Computed values

famatinite (Cu₃SbS₄) by PBEsol -> lattice parameter along the a axis 5.339 Å, length of lattice vector c 10.63 Å, mass density 4.827 g/cm3, mean nearest-neighbour distance 2.286 Å, min. S–1NN distance 2.260 Å, distance from sulfur to the furthest atom in its first coordination sphere 2.467 Å; vs experimental value: a = 5.38 Å (298 K), density = 4.69 g/cm³ (famatinite, 299 K, X-ray cell volume)